Calculated properties

(100)-oriented CsNa2TaS4 surface [I-42m], d_slab = 7.2 Å / TM (remark: doubtful: it includes the strain energy of another functional's geometry) / γ_surf 0.2 J/m²
(010)-oriented Zr2Ru3PdSi3 surface [Amm2], d_slab = 5.4 Å / r2SCAN+D3(BJ) / γ_surf 2.8 J/m²